{"formula": "α-quartz SiO2", "sg": "P3221", "case": "As on Si's site next to F on O's site, charge -1, spin 1/2, about C1 symmetry, nucleus: O with 2 Si at 1.60 to 1.61 Å, 3.45 Å from the atom with the most spin", "xc": "hybrid DFT (HSE06)", "remark": "this charge is never the stable one", "¹⁷O HFC principal value Aii (lowest in magnitude) [MHz]": -8.11, "principal component of A(¹⁷O) with the second-largest magnitude [MHz]": -8.15, "¹⁷O HFC principal value Aii (greatest in magnitude) [MHz]": -10.9, "core contribution to the ¹⁷O Fermi contact term [MHz]": 0.41}